Simulation summary

At the r2SCAN+rVV10 level, a monoclinic AgCoTe4(20-1) slab (C2/m) (terminated by half a plane of Te over Ag) shows an E_vac − EF of 4.88 eV. According to hybrid DFT (HSE06), interstitial He (He_i) diffusion in indium monophosphide (InP) (neutral) has an energy barrier for migration in three dimensions of 0.52 eV. At the r2SCAN+rVV10 with HSE06 band edges level, Br on Se's site in antifluorite Na2Se (Fm-3m) (in the growth that favours it most) shows a formation energy with the Fermi level at midgap of -0.72 eV. At the r2SCAN+rVV10 level, a tetragonal ordered Mg0.2Hg0.8S(1110) slab (I-4m2) (terminated by MgHg4S5 over MgHg4S5) shows a mean of the two principal surface stresses (tension positive) of 0.2 N/m.